First-principles data

compound; case; functional; remark; piezoelectric stress constant e33 [C/m2]; piezoelectric stress constant e31 [C/m2]; piezoelectric stress constant e15 [C/m2]; e31,eff of a substrate-clamped thin film [C/m2]
wurtzite GaN with Mg on 16.7% of the cation sites and Si on 16.7% of the cation sites; stress-free, one quasi-random Ga32Mg8Si8N48 cell, single domain; HSE; not checked against measurements; 0.88; -0.43; -0.29; -0.67